- famatinite Cu3S4Sb (#121), +2% uniaxial strain along [100]: AM05 wavenumber of the lowest-lying optical phonon at the Brillouin zone centre (negative if imaginary) 71.06 cm^-1